{"compound": "bare ruthenium(0001)", "system": "reaction RuCp2 → C10H9Ru* + H* (by C-H scission; RuCp2 = bis(cyclopentadienyl)ruthenium) at a full inhibitor layer of 3-hexyne (bound by hexyne → C6H9* + ½ H2; 3.2 per nm²), less one molecule per cell,, 1.57 nm² supercell, gas pressure 10 Pa", "method": "transition-state theory on r2SCAN+rVV10", "remark": "not checked against measurements; an unconfirmed saddle; assumes that the H is carried off; with estimated vibrations", "lg(r_net / s⁻¹) per site, competing pathways excluded, T = 150 °C": -5.6, "lg(r_net / s⁻¹) per site, competing pathways excluded, T = 250 °C": -4.6, "lg(r_net / s⁻¹) per site, competing pathways excluded, T = 350 °C": -3.9}
{"compound": "amorphous SiO2 with 4.1 OH per nm², carrying the product of O-H* + Ru(C6H6)(chd) → O-Ru(C6H6)(chd·H)*", "system": "reaction Ru(C6H6)(chd·H)* + H2 → RuH(C6H6)(chd·H)* + H* (with that H on an atom that held the fragment, and then RuC12H16 leaves to the gas), 1.45 nm² supercell, gas pressure 10 Pa", "method": "transition-state theory on r2SCAN+rVV10", "remark": "not checked against measurements; a lower path may exist; an upper limit; one patch of a glass that a learned potential made; the precursor's own reaction is doubtful; the reference surface relaxed to a lower form; the slab has a lower form; with estimated vibrations", "lg(r_net / s⁻¹) per site, competing pathways excluded, T = 150 °C": -5.6, "lg(r_net / s⁻¹) per site, competing pathways excluded, T = 250 °C": -3.7, "lg(r_net / s⁻¹) per site, competing pathways excluded, T = 350 °C": -2.5, "lg(r_net / s⁻¹) per site, competing pathways excluded, T = 450 °C": -1.6}
{"compound": "amorphous Al2O3 with 7.2 OH/nm²", "system": "reaction MoCl5 → MoCl4* + Cl* at a full inhibitor layer of bis(dimethylamino)dimethylsilane (bound by SiMe2(NMe2)2 + H* → SiC4H12N* + C2H7N; 1.8 per nm²), less one molecule per cell,, 1.11 nm² supercell, gas pressure 10 Pa", "method": "transition-state theory on HSE06-D3(BJ)//r2SCAN+rVV10", "remark": "not checked against measurements; its electronic state is in doubt; one patch of a glass that a learned potential made; the product can fall back, so it assumes a further step that takes 1 s; the slab has a lower form; with estimated vibrations", "lg(r_net / s⁻¹) per site, competing pathways excluded, T = 250 °C": -1.9, "lg(r_net / s⁻¹) per site, competing pathways excluded, T = 400 °C": -1.9, "lg(r_net / s⁻¹) per site, competing pathways excluded, T = 550 °C": -3.9}
{"compound": "amorphous Si3N4 with 4.3 NH2 and 4.3 NH per nm²", "system": "reaction N-H* + Hf(NO3)4 → N-Hf(NO3)3* + HNO3 at a full inhibitor layer of acetic acid (bound by AcOH + NH2* → C2H3O2* + NH3; 4.3 per nm²), less one molecule per cell,, 1.16 nm² cell, gas at 10 Pa", "method": "transition-state theory on r2SCAN+rVV10", "remark": "not checked against measurements; its edge-sharing tetrahedra may be unusually reactive; one patch of a glass that a learned potential made; the slab has a lower form; with estimated vibrations", "lg(r_net / s⁻¹) per site, competing pathways excluded, T = 150 °C": -2.5, "lg(r_net / s⁻¹) per site, competing pathways excluded, T = 250 °C": -2.0, "lg(r_net / s⁻¹) per site, competing pathways excluded, T = 350 °C": -2.2}
{"compound": "bare W(110)", "system": "reaction Hf(NMe2)4 → C8H23HfN4* + H* (by C-H scission; Hf(NMe2)4 = tetrakis(dimethylamido)hafnium) at a full inhibitor layer of iodoethane (bound by EtI → C2H4* + I* + ½ H2; 2.7 per nm²), 1.48 nm² cell, gas at 10 Pa", "method": "transition-state theory on r2SCAN+rVV10", "remark": "not checked against measurements; assumes that the H is carried off; the inhibitors move aside, over an unknown barrier; with estimated vibrations", "lg(r_net / s⁻¹) per site, competing pathways excluded, T = 150 °C": -11.4, "lg(r_net / s⁻¹) per site, competing pathways excluded, T = 250 °C": -10.5, "lg(r_net / s⁻¹) per site, competing pathways excluded, T = 350 °C": -9.9}